{"formula": "zincblende aluminium phosphide", "sg": "F-43m", "case": "+0.8% [110] uniaxial strain", "xc": "r2SCAN", "cell volume per atom [A^3/atom]": 20.6}
{"formula": "ordered Hg0.5Cd0.5Se0.5Te0.5", "sg": "Pmm2", "case": "in the HgZnSeTe lattice", "xc": "PBE", "average nearest-neighbor distance [Å]": 2.651, "average distance from the Cd site to its 4 nearest neighbors [Å]": 2.674}